{"formula": "intermetallic LiCoGa2", "sg": "No. 225", "xc": "r2SCAN meta-GGA", "bulk modulus [GPa]": 122}
{"formula": "BiSbO4", "sg": "No. 65", "case": "uniaxial [001] strain of +1.6%", "xc": "GLLB-SC", "theoretical smallest direct gap [eV]": 2.761}